With PBEsol, we obtain for monoclinic TiBaS4 (space group C2/c, no. 15) (-1% biaxial strain in the (100) plane) a calculated smallest valence-to-conduction band gap at the same k-point of 1.440 eV.